Computed values

Ti4N5 in I4/m / DFT (LDA) / density of states within about 0.2 eV of the Fermi level: 0.236 states/eV per atom
Ta-Ru compound Ta₃Ru in P4/mmm, No. 123, +1.5% equibiaxial strain in (001) / optPBE-vdW / density of states within about 0.2 eV of the Fermi level: 0.479 states/eV per atom / mean Fermi velocity: 5.143 10⁵ m/s / energy relative to the unstrained cell: 8.650 meV/atom / mean in-plane stress, positive in tension: 5.243 GPa
Ni3Ga in I4/mmm, +1.5% uniaxial strain along [110] / DFT-PBEsol (remark: doubtful: the average over energy may be far from the value at the Fermi level itself, and can even change the other way) / density of states within about 0.2 eV of the Fermi level: 1.268 states/eV per atom
Al-Co compound Al₂Co₃ in R3̄m, No. 166 / DFT-PBEsol / density of states within about 0.2 eV of the Fermi level: 0.752 states/eV per atom / spin polarisation near the Fermi level: -53.54 % / largest spin moment on one atom: 1.249 μB